Simulation summary

Calculations on Sr2YAgSe4 (strontium yttrium silver selenide) (P2/m) with PBEsol yield a hole mass (harmonic mean over directions) of 0.452 m_e, a shear modulus (Hill average) of 25.25 GPa, a Young's modulus (Hill average) of 65.81 GPa, a highest zone-centre vibration of the computed cell of 194.9 cm⁻¹, a Poisson's ratio (Hill average) of 0.303 and a longitudinal speed of sound in a polycrystal of 4.052 km/s.